DFT-HSE06 gives Fe2Co3Sn (No. 164) an elastic constant C13 of 86.79 GPa, an elastic constant C33 of 298.5 GPa, an elastic constant C44 of 88.70 GPa, a largest spin moment on one atom of 3.361 μB, a Poisson's ratio (Hill average) of 0.252 and a longitudinal speed of sound in a polycrystal of 5.772 km/s. EV93 predicts that Al2Ge2O7 (No. 12) (remark: doubtful) has a hole mass (harmonic mean over directions) of 1.859 m_e. DFT-PBEsol predicts that TiZr3N4 (No. 47) has a volume of 11.2 Å³ per atom. BEEF-vdW predicts that HfTiSnPtSe8 (No. 10) (remark: doubtful: it relaxed to a cell whose proportions differ from the given one's by over 8%) has a density of states within about 0.4 eV of the Fermi level of 0.298 states/eV per atom. DFT-PBEsol predicts that Be2Zn5S4Se3 (R3m) has a formation energy of -0.78 eV per atom. CAM-B3LYP predicts that Sc4GaN5 (R-3m) has a calculated smallest direct gap of 5.397 eV. DFT-PBEsol gives NiCo2SiGe (P-6m2) (at 3 GPa) a density of states within about 0.2 eV of the Fermi level of 0.880 states/eV per atom, a Drude plasma energy (mean over directions) of 4.123 eV, a Drude plasma energy (in the basal plane) of 4.520 eV, a Drude plasma energy (along c) of 3.182 eV, a resistivity times mean free path, ρλ (mean over directions) of 10.89 10⁻¹⁶ Ω m² and a resistivity times mean free path, ρλ (in the basal plane) of 9.454 10⁻¹⁶ Ω m². optB88-vdW predicts that Li2La4Pd3Pt3 (I4/mmm) has a calculated band gap of 0.00 eV. DFT-PBEsol predicts that TiRuIrSn (I-4m2) has a volume of 15.4 Å³ per atom. DFT-PBEsol predicts that Cs2KAu3Br6 (No. 12) has a highest zone-centre vibration of the computed cell of 254.5 cm⁻¹ and an energy of mixing from KAuBr2 and CsAuBr2 in the R-3m structure of 0.914 meV/atom. MS2 predicts that LiIrIn2 (No. 225) has a calculated band gap of 0.00 eV. r2SCAN+rVV10 gives KRbLaYTe3S (No. 6) a volume of 35.5 Å³ per atom. WC predicts that RhPdZnGe (No. 99) has a density of states within about 0.2 eV of the Fermi level of 0.517 states/eV per atom and a mean Fermi velocity of 3.841 10⁵ m/s. HSEsol gives D019 WCo3 (remark: doubtful) a lowest optical phonon at the zone centre (negative if imaginary) of 108.5 cm⁻¹. DFT-r2SCAN predicts that BaSrSn2Te4 (No. 10) has a density of 5.466 g/cm³, a mean distance to the nearest neighbour of 3.276 Å, a lattice constant a of 8.137 Å, a lattice constant b of 4.694 Å, a lattice constant c of 8.196 Å and a β of the conventional cell of 109.3 °. DFT-PBEsol predicts that FeSi2 (iron disilicide) (No. 225) (under biaxial strain of +3.6% in the (001) plane) (remark: without LO-TO splitting) has a highest zone-center phonon of 358 cm⁻¹. SevenNet-l3i5 (machine-learned potential) gives Ga2Al2N3P (P3m1) (on the lattice of In2Al2N3P) (remark: without LO-TO splitting) a highest zone-center phonon of 602 cm⁻¹. GW (G0W0@r2SCAN) gives Mg5CdZn2O8 (No. 123) (under 10 GPa) a calculated band gap of 2.94 eV. DFT-r2SCAN gives KLaSe2 (No. 166) (at the lattice parameters of KSmSe2) a lowest optical phonon at the zone centre (negative if imaginary) of 104.2 cm⁻¹. PET-OMat-S (machine-learned potential) gives YSc2AlN4 (No. 166) an elastic constant C44 of 117.6 GPa, a Poisson's ratio (Hill average) of 0.242, a longitudinal speed of sound in a polycrystal of 8.596 km/s, a transverse speed of sound in a polycrystal of 5.015 km/s and an elastic Debye temperature of 732.9 K. PET-MAD-S 1.6 (machine-learned potential) gives W3VSi2C6 (P3m1) (at 10 GPa) a lowest optical phonon at the zone centre (negative if imaginary) of 29.92 cm⁻¹. DFT-PBEsol gives ScInO3 (No. 33) a formation energy of -2.57 eV per atom. MACE-MPA-0 (machine-learned potential) gives PbCdSn2Te4 (No. 10) a formation energy of -0.34 eV per atom. DFT-PBEsol predicts that GaBP2 (P3m1) (remark: without LO-TO splitting) has a highest zone-center phonon of 707 cm⁻¹.